Simulation summary

Crystal & Space group & Method & Result & experimental value \\
\hline
GeIrSe & P2$_{1}$ & r2SCAN shifted to the HSE06 gap & refractive index at 589 nm for light polarized at 30° to a 4.38; n (λ = 589 nm, E at 54° to c) 4.62; n (E ∥ b, λ = 589 nm) 4.70 & - \\
AlAu$_{2}$GaSe$_{4}$ & I$\bar{4}$ & r2SCAN+rVV10 shifted to the HSE06 gap & RI at 589 nm (polarization ⊥ c) 3.26; refractive index along the c axis at 589 nm 3.09 & - \\
NaO$_{8}$SbV$_{2}$ & C2/m & r2SCAN shifted to the HSE06 gap & refractive index at 589 nm for light polarized at 18° to a 1.91; n (E ∥ b, λ = 589 nm) 1.92; n (λ = 589 nm, E at 18° to c) 2.03 & - \\
K$_{2}$Np$_{3}$PbS$_{8}$ & R3m & r2SCAN+rVV10 shifted to the HSE06 gap & RI at 589 nm (polarization ⊥ c) 2.57; refractive index along the c axis at 589 nm 2.32 & - \\
Cu3Mn(SeO3)4 & P-1 & r2SCAN+U shifted to the HSE06 gap & refractive index at 589 nm for light polarized at 15° to a 2.33; index of refraction at 589 nm along a principal axis tilted 16° from b 2.38; n (λ = 589 nm, E at 9° to c) 2.54 & - \\
Ca2AgZnF8 & P-1 & r2SCAN shifted to the HSE06 gap & index of refraction at 589 nm along a principal axis tilted 46° from b 1.50; n (λ = 589 nm, E at 44° to c) 1.60; index of refraction at 589 nm along a principal axis tilted 44° from b 1.65 & - \\
TlAgICl & P3m1 & r2SCAN+rVV10 shifted to the HSE06 gap & RI at 589 nm (polarization ⊥ c) 2.25; refractive index along the c axis at 589 nm 2.13 & - \\
Al$_{4}$C$_{4}$Th & I4/m & r2SCAN shifted to the HSE06 gap & RI at 589 nm (polarization ⊥ c) 3.26; refractive index along the c axis at 589 nm 3.32 & - \\
FI$_{2}$La & P6$_{3}$/mmc & r2SCAN shifted to the HSE06 gap + spin-orbit coupling & RI at 589 nm (polarization ⊥ c) 2.14; refractive index along the c axis at 589 nm 2.21 & - \\
Ba$_{4}$F$_{4}$Ga$_{2}$MnS$_{6}$ & Cmce & r2SCAN shifted to the HSE06 gap & index of refraction for a-polarized light (589 nm) 2.06; n (E ∥ b, λ = 589 nm) 2.12; refractive index along the c axis at 589 nm 2.08 & - \\
Na2RuTeO6 & R3 & r2SCAN shifted to the HSE06 gap & RI at 589 nm (polarization ⊥ c) 2.82; refractive index along the c axis at 589 nm 1.94 & - \\
Sn$_{2}$Te$_{3}$ & Pnma & r2SCAN+rVV10 shifted to the HSE06 gap & index of refraction for a-polarized light (589 nm) 5.31; n (E ∥ b, λ = 589 nm) 4.98; refractive index along the c axis at 589 nm 4.99 & - \\
C10H14 & P21/c & r2SCAN+rVV10 shifted to the HSE06 gap & refractive index at 589 nm for light polarized at 34° to a 1.59; n (E ∥ b, λ = 589 nm) 1.75; n (λ = 589 nm, E at 55° to c) 1.83 & - \\
La$_{2}$N$_{5}$NbTi & Cmc2$_{1}$ & r2SCAN shifted to the HSE06 gap & index of refraction for a-polarized light (589 nm) 3.60; n (E ∥ b, λ = 589 nm) 3.33; refractive index along the c axis at 589 nm 3.17 & - \\
MnS$_{2}$ & C2/m & r2SCAN+rVV10 shifted to the HSE06 gap & n (E ∥ b, λ = 589 nm) 3.47; index of refraction at 589 nm for light polarized perpendicular to the ab-plane 3.50; index of refraction for a-polarized light (589 nm) 4.59 & MnS2 (hauerite, Pa-3): refractive index 2.69 (single crystal, at 671 nm, lithium light) \\
BaF$_{8}$Np$_{2}$ & C2/m & r2SCAN shifted to the HSE06 gap & n (λ = 589 nm, E at 30° to c) 1.60; refractive index at 589 nm for light polarized at 18° to a 1.64; n (E ∥ b, λ = 589 nm) 1.65 & - \\